{"formula": "niobium monoarsenide (NbAs)", "sg": "I4_1md, no. 109", "case": "sheared by +5.4% between the [100] and [001] axes", "xc": "DFT (r2SCAN)", "lowest optical phonon at the zone centre (negative if imaginary) [cm⁻¹]": 147.4}